At the r2SCAN+rVV10 shifted to the HSE06 gap level, RbAgCaCl4 (P21/m) shows a refractive index extrapolated to infinite wavelength of 1.71, an electronic dielectric constant of 2.93, a refractive index at 589 nm of 1.74, a static electronic birefringence of 0.046, a birefringence at a wavelength of 589 nm of 0.049 and a reciprocal dispersive power of 42.

At the r2SCAN shifted to the HSE06 gap level, MgZrMoO6 (P42nm) shows a refractive index extrapolated to infinite wavelength of 2.32, an electronic dielectric constant of 5.40, a refractive index at 589 nm of 2.46, a static electronic birefringence of 0.069, a birefringence at a wavelength of 589 nm of 0.061 and a reciprocal dispersive power of 13.

At the r2SCAN+rVV10 shifted to the HSE06 gap level, Rb5I4Br (I4/mmm) shows a refractive index extrapolated to infinite wavelength of 1.68, an electronic dielectric constant of 2.82, a refractive index at 589 nm of 1.71, a static electronic birefringence of 0.000, a birefringence at a wavelength of 589 nm of 0.000 and a reciprocal dispersive power of 29.

According to r2SCAN+rVV10 shifted to the HSE06 gap, BaSrMnSe3 (Cmcm) has a refractive index extrapolated to infinite wavelength of 2.27, an electronic dielectric constant of 5.16, a refractive index at 589 nm of 2.41, a static electronic birefringence of 0.047, a birefringence at a wavelength of 589 nm of 0.066 and a direct absorption edge (α = 1 μm⁻¹) of 3.18 eV.

At the r2SCAN+U shifted to the HSE06 gap level, GaAl2VO6 (R3) shows a refractive index extrapolated to infinite wavelength of 1.88, an electronic dielectric constant of 3.53, a refractive index at 589 nm of 1.90, a static electronic birefringence of 0.039, a birefringence at a wavelength of 589 nm of 0.042 and a reciprocal dispersive power of 48.

At the r2SCAN+rVV10 shifted to the HSE06 gap level, rubidium guanidinate (CH4N3Rb) (Pnma) shows a refractive index extrapolated to infinite wavelength of 1.72, an electronic dielectric constant of 2.95, a refractive index at 589 nm of 1.74, a static electronic birefringence of 0.146, a birefringence at a wavelength of 589 nm of 0.163 and a reciprocal dispersive power of 41.

At the r2SCAN+rVV10 shifted to the HSE06 gap level, BaScSe3 (C2/m) shows a refractive index extrapolated to infinite wavelength of 2.61, an electronic dielectric constant of 6.82, a refractive index at 589 nm of 2.94, a static electronic birefringence of 0.444, a birefringence at a wavelength of 589 nm of 0.695 and a direct absorption edge (α = 1 μm⁻¹) of 2.63 eV.

According to r2SCAN+rVV10 shifted to the HSE06 gap, tricesium bismuthide (Cs3Bi) (Fm-3m) has a refractive index extrapolated to infinite wavelength of 2.82, an electronic dielectric constant of 7.93, a refractive index at 589 nm of 3.50, a direct absorption edge (α = 1 μm⁻¹) of 1.43 eV, a calculated absorption edge offset above Eg of 0.47 eV and a direct absorption edge (α = 10 μm⁻¹) of 1.76 eV.

At the r2SCAN shifted to the HSE06 gap level, Sr4Al6WO16 (I-43m) shows a refractive index extrapolated to infinite wavelength of 1.62, an electronic dielectric constant of 2.63, a refractive index at 589 nm of 1.64, a reciprocal dispersive power of 51, a direct absorption edge (α = 1 μm⁻¹) of 6.14 eV and a calculated absorption edge offset above Eg of 0.91 eV.

At the r2SCAN+rVV10 shifted to the HSE06 gap level, Sr4N2IBr (R-3m) shows a refractive index extrapolated to infinite wavelength of 2.16, an electronic dielectric constant of 4.68, a refractive index at 589 nm of 2.29, a static electronic birefringence of 0.041, a birefringence at a wavelength of 589 nm of 0.048 and a reciprocal dispersive power of 11.

According to r2SCAN shifted to the HSE06 gap, KBiBeF6 (P21/m) has a refractive index extrapolated to infinite wavelength of 1.58, an electronic dielectric constant of 2.48, a refractive index at 589 nm of 1.59, a static electronic birefringence of 0.016, a birefringence at a wavelength of 589 nm of 0.016 and a reciprocal dispersive power of 53.

At the r2SCAN shifted to the HSE06 gap level, ErBe3P3 (R-3) shows a refractive index extrapolated to infinite wavelength of 3.24, an electronic dielectric constant of 10.5, a refractive index at 589 nm of 3.99, a static electronic birefringence of 0.305, a birefringence at a wavelength of 589 nm of 0.667 and a direct absorption edge (α = 1 μm⁻¹) of 1.82 eV.

According to r2SCAN+rVV10 shifted to the HSE06 gap, CsRbSnI4 (I4mm) has a refractive index extrapolated to infinite wavelength of 2.38, an electronic dielectric constant of 5.67, a refractive index at 589 nm of 2.42, a static electronic birefringence of 0.472, a birefringence at a wavelength of 589 nm of 0.354 and a direct absorption edge (α = 1 μm⁻¹) of 1.17 eV.

At the r2SCAN shifted to the HSE06 gap level, CsNpSbO6 (Imma) shows a refractive index extrapolated to infinite wavelength of 2.00, an electronic dielectric constant of 4.01, a refractive index at 589 nm of 2.07, a static electronic birefringence of 0.017, a birefringence at a wavelength of 589 nm of 0.030 and a reciprocal dispersive power of 18.

At the r2SCAN shifted to the HSE06 gap+SOC level, Cs2Pb2ICl5 (Amm2) shows a refractive index extrapolated to infinite wavelength of 2.04, an electronic dielectric constant of 4.17, a refractive index at 589 nm of 2.19, a static electronic birefringence of 0.209, a birefringence at a wavelength of 589 nm of 0.293 and a direct absorption edge (α = 1 μm⁻¹) of 1.67 eV.

According to r2SCAN shifted to the HSE06 gap, BaCu8Mg2V6O26 (Pm) has a refractive index extrapolated to infinite wavelength of 2.09, an electronic dielectric constant of 4.37, a refractive index at 589 nm of 2.17, a static electronic birefringence of 0.117, a birefringence at a wavelength of 589 nm of 0.123 and a reciprocal dispersive power of 17.

At the r2SCAN+U shifted to the HSE06 gap level, Ba2AlCr2F11 (P32) shows a refractive index extrapolated to infinite wavelength of 1.51, an electronic dielectric constant of 2.27, a refractive index at 589 nm of 1.51, a static electronic birefringence of 0.003, a birefringence at a wavelength of 589 nm of 0.003 and a reciprocal dispersive power of 86.

At the r2SCAN shifted to the HSE06 gap level, potassium hexafluorobromate(V) (KBrF6) (R-3m) shows a refractive index extrapolated to infinite wavelength of 1.72, an electronic dielectric constant of 2.97, a refractive index at 589 nm of 1.77, a static electronic birefringence of 0.028, a birefringence at a wavelength of 589 nm of 0.026 and a reciprocal dispersive power of 21.

According to r2SCAN shifted to the HSE06 gap, Na3MgHP2O8 (P-1) has a refractive index extrapolated to infinite wavelength of 1.56, an electronic dielectric constant of 2.42, a refractive index at 589 nm of 1.57, a static electronic birefringence of 0.041, a birefringence at a wavelength of 589 nm of 0.042 and a reciprocal dispersive power of 84.

According to r2SCAN+rVV10 shifted to the HSE06 gap, Cs2CeCu2Se4 (C2/m) has a refractive index extrapolated to infinite wavelength of 2.63, an electronic dielectric constant of 6.90, a refractive index at 589 nm of 2.92, a static electronic birefringence of 0.578, a birefringence at a wavelength of 589 nm of 0.889 and a direct absorption edge (α = 1 μm⁻¹) of 1.37 eV.

According to r2SCAN shifted to the HSE06 gap, Be2SnSiP4 (I-4) has a refractive index extrapolated to infinite wavelength of 3.02, an electronic dielectric constant of 9.09, a refractive index at 589 nm of 3.32, a static electronic birefringence of 0.063, a birefringence at a wavelength of 589 nm of 0.113 and a direct absorption edge (α = 1 μm⁻¹) of 2.29 eV.

According to r2SCAN+U shifted to the HSE06 gap, BaHoFe2O5 (Pmma) has a refractive index extrapolated to infinite wavelength of 2.17, an electronic dielectric constant of 4.70, a refractive index at 589 nm of 2.28, a static electronic birefringence of 0.064, a birefringence at a wavelength of 589 nm of 0.114 and a direct absorption edge (α = 1 μm⁻¹) of 2.34 eV.

According to r2SCAN+rVV10 shifted to the HSE06 gap, K3Pm3ZrS8 (R-3m) has a refractive index extrapolated to infinite wavelength of 2.23, an electronic dielectric constant of 4.96, a refractive index at 589 nm of 2.37, a static electronic birefringence of 0.173, a birefringence at a wavelength of 589 nm of 0.231 and a direct absorption edge (α = 1 μm⁻¹) of 3.10 eV.

According to r2SCAN+rVV10 shifted to the HSE06 gap, C6H4Cl2N2O2 (P21/c) has a refractive index extrapolated to infinite wavelength of 1.93, an electronic dielectric constant of 3.74, a refractive index at 589 nm of 2.10, a static electronic birefringence of 0.559, a birefringence at a wavelength of 589 nm of 0.860 and a direct absorption edge (α = 1 μm⁻¹) of 2.59 eV.